{"formula": "Ba2RhBiN", "sg": "P4/mmm", "case": "B substituting for N, 1 in 6", "xc": "GGA-PBEsol", "remark": "doubtful: the cell isn't fully relaxed", "substitutional energy [eV]": 2.46}